First-principles data

r²SCAN predicts that Ti4CuInN2 (space group #187) has a volume per atom of 13.3 Å3/atom.